{"compound": "In3PSb2", "space_group": "P3m1, no. 156", "system": "S on the Sb site (site 1 of 2), 1-in-8 replacement", "method": "PBEsol", "DOS within ~0.4 eV of EF [states/eV per atom]": 0.127}
{"compound": "(100) ε-HfH2 surface", "space_group": "I4/mmm, no. 139", "system": "film thickness 3.5 Å", "method": "PBEsol", "z_max − z_min of the slab's atomic positions [Å]": 2.053, "separation of the closest pair of atoms [Å]": 1.952}
{"compound": "WMoS3Se", "space_group": "P3m1, no. 156", "system": "Cl on the S site (site 5 of 6), 1-in-18 replacement", "method": "PBE+D3(BJ)", "a [Å]": 3.181, "unit-cell edge length c [Å]": 24.54, "average distance from the impurity site to the 3 nearest atoms [Å]": 2.525, "change in cell volume per atom [%]": -0.146}
{"compound": "SiGe3H", "system": "ultrathin sheet, outermost H replaced by Cl", "method": "HSE06", "calculated band gap Eg [eV]": 1.0}
{"compound": "YScTa2O8", "space_group": "P2, no. 3", "method": "LDA", "hole effective mass (harmonic mean over directions) [m0]": 1.950, "mixing enthalpy with respect to P2/c YTaO4 and P2/c ScTaO4 [meV per atom]": 26.04}
{"compound": "CoPtSi2", "space_group": "Pmn21", "system": "(100) surface, 10.3 Å film", "method": "PBEsol", "mean nearest-neighbour distance [Å]": 2.275, "z_max − z_min of the slab's atomic positions [Å]": 8.450, "separation of the closest pair of atoms [Å]": 2.192}
{"compound": "W2MoS3Se3", "system": "P on the Se site (site 3 of 3) in a sheet, 11.1% P doping", "method": "HSE06", "conduction band minimum below the vacuum level [eV]": 5.3}
{"compound": "LaB2O4Br", "space_group": "P-1, no. 2", "method": "MACE-MPA-0 (machine-learned potential)", "polycrystalline shear modulus in the Voigt-Reuss-Hill approximation [GPa]": 33.37, "E_Hill [GPa]": 85.69, "highest Gamma-point phonon wavenumber of the calculated cell [cm-1]": 1406, "Hill-averaged Poisson ratio": 0.284, "polycrystalline P-wave velocity [km s⁻¹]": 5.041, "transverse acoustic velocity vT in polycrystalline form [km s⁻¹]": 2.770}
{"compound": "(110) bcc Ta surface", "system": "film thickness 13.9 Å", "method": "r2SCAN", "DOS within ~0.2 eV of EF [states/eV per atom]": 1.223}
{"compound": "Na2LiGaAs2", "space_group": "Cmce", "system": "(110) surface, 4.6 Å film", "method": "PBE+D3", "valence band maximum below the vacuum level [eV]": 3.6}
{"compound": "VMo3Te4S4", "space_group": "Pm, no. 6", "method": "LDA", "calculated band gap Eg [eV]": 0.0}
{"compound": "AgP2", "space_group": "P21/c", "system": "neutral H interstitial, 24-atom cell, from the pure elements", "method": "PET-OMat-S (machine-learned potential)", "formation energy E_f [eV]": 1.1}
{"compound": "Ag6ZnSn", "space_group": "Pmm2, no. 25", "system": "neutral Ag on the Sn site, 32-atom supercell", "method": "PBEsol", "DOS within ~0.4 eV of EF [states/eV per atom]": 0.293}
{"compound": "(110) MgO surface", "system": "film thickness 13.5 Å", "method": "PBE", "valence band maximum below the vacuum level [eV]": 4.7, "observed": "MgO (Fm-3m): ionisation energy = 6.7 eV (MIES)"}
{"compound": "HgZn3Te3Se", "space_group": "Cm, no. 8", "method": "PET-MAD-S 1.6 (machine-learned potential)", "formation enthalpy [eV atom⁻¹]": -0.5}
{"compound": "3R-Nb2CS2", "system": "ultrathin sheet, 3-layer", "method": "r2SCAN+D3(BJ)", "cleavage energy [J/m2]": 0.5}